Computed values

compound & case & method & remark & quadrupole coupling C_Q of ²H [MHz] & field-gradient asymmetry η \\
\hline
a-InGaZnO4 (cooling rate 270 K/ps) & H atom (of a hydroxyl; nearest O at 1.006 and 1.55 Å; its O has Zn at 1.99 Å (which has 4 O), In at 2.17 Å (6 O), In at 2.45 Å (6 O)) at interstitial H (charge -1; as a hydroxyl; nearest metals Ga at 2.5 Å, Zn at 2.6 Å, Zn at 2.7 Å, In at 2.7 Å and Zn at 2.8 Å) & HSE06 on r²SCAN geometries & such values missed their lab check, which had only other elements; a learned potential made the glass; it may ionize in a larger cell; metals trap two of the electrons, and in HSE06 such forms are almost never as stable as charge +1; includes a lasting rearrangement of the glass & 0.176 & 0.03 \\